Simulation summary

HfSn3Se8 [P-3m1] | r²SCAN+D3(BJ) | mean atomic volume: 26.1 Å³/atom
ζ′-Au5Sn, +3% shear deformation between [0001] and [1-100] | DFT-r2SCAN | optical reflectance for 589 nm light: 72.11 % | refractive index at 589 nm: 1.710 | k (589 nm): 4.146 | refractive index at 193 nm: 1.491 | k (193 nm): 1.681
AgBC4As4 [P-43m, No. 215] | SevenNet-0 (machine-learned potential) (remark: without LO-TO splitting) | highest-frequency Γ mode without LO–TO splitting: 1531 cm-1
RbNaPo [P4/nmm, No. 129] | PET-MAD-S 1.6 (machine-learned potential) (remark: without LO-TO splitting) | highest-frequency Γ mode without LO–TO splitting: 175 cm-1